Calculated properties

Formula; Symmetry; Theory; Absolute difference between majority- and minority-spin VBM energies [eV]; Energy of the other spin channel's band edge above the conduction band minimum [eV]
NaVP2S6; Fdd2; DFT-r2SCAN; 0.81; 0.99
LiAc2MoO6; P21/c; r2SCAN+U; 1.92; 0.44
Cs2RbRuF6; Fm-3m; DFT-r2SCAN; 0.38; 1.61
KCu2MoCl8; P-1; r2SCAN+U+rVV10; 0.42; 1.59
MgV5O12; P1; r2SCAN+U; 2.53; 0.19
KAg2PuCl6; R-3; r2SCAN+U; 0.69; 1.27
C14H18CuN4O14; P-1; r2SCAN+rVV10; 0.48; 1.06
Cs2Pu3O8(SeO3)2; P-1; r2SCAN+U; 0.27; 0.46
Na5PuO6; C2/m; DFT-r2SCAN; 0.13; 0.16
Ce4OS4Cl2; Cmc21; DFT-r2SCAN; 1.61; 0.69
Cu(BF4)2; C2/m; r2SCAN+U+rVV10; 0.42; 4.48
Y4Ni3MnO12; P-1; r2SCAN+U; 0.58; 1.23
CuMgP4O12; C2/c; r2SCAN+U; 0.26; 3.37
Li2Ti2(PO4)3; Pbcn; r2SCAN+U; 2.73; 1.28
Fe4O3F5; Cm; r2SCAN+U; 0.96; 0.12
CePO4; P6222; r2SCAN+U; 0.02; 0.06